Formula; Space group; expt.; Theory; Result
LiGaGe2N4; No. 82; -; a calculation of effective masses (r2SCAN on HSE06's structure, without spin-orbit coupling); "direction-averaged hole mass 1.35 m0; hole effective mass in the lightest direction 1.21 m0; effective hole mass mh* along the direction of largest mass 1.43 m0; hole DOS mass 4.87 m0; separation ΔE between the top valence band and the next lower band at the hole band edge 0.00 eV; minimum energy spacing between the highest and second-highest valence bands near the band edge 0.00 eV"
ordered TaGa2.5Al0.5; No. 119; -; r2SCAN+rVV10; formation energy from the elements -0.15 eV atom⁻¹
MnNi2Pt3; P4/mmm; -; r²SCAN; "crystallographic density Dx 15.39 g cm⁻³; energy relative to competing phases 11 meV atom⁻¹; atomisation energy per atom 5.27 eV atom⁻¹; DOS at the Fermi level 0.65 per eV per atom"
antifluorite Rb2Se; No. 225; density = 3.22 g/cm³ (cubic, 298 K), cohesive energy = 2.78 eV per atom (heats of formation); r2SCAN+rVV10; "crystallographic density Dx 3.27 g cm⁻³; energy relative to competing phases -161 meV atom⁻¹; atomisation energy per atom 2.72 eV atom⁻¹"